Calculated properties

[rev-vdW-DF2] PH3(ads) on NiSi2(111) with Si termination: change in zero-point energy upon adsorption = 0.07 eV, Bader net charge Q_ads = 0.02 e, ΔΦ upon adsorption (1 adsorbate per 1.15 nm²) = -0.86 eV, upper end of the adsorbate's harmonic vibrational spectrum = 2359 cm⁻¹
[ωB97M-V//ωB97X-D3(BJ)] e + CoCl3 → Cl + CoCl2+ + 2e (dissociative ionization, gas phase) (remark: not checked against measurements): thermochemical threshold E_th(0 K) = 12.43 eV